Simulation summary

- Sn(SO4)2 (Pa-3): derived from a search for surface states (r²SCAN) share of the crystal's semilocal gap that the face keeps 49 %
- ordered Mg0.5Zn0.5BeSe2 (No. 7): derived from a search for surface states (r²SCAN) (remark: may differ on a face or cut of like energy) share of the crystal's semilocal gap that the face keeps 100 %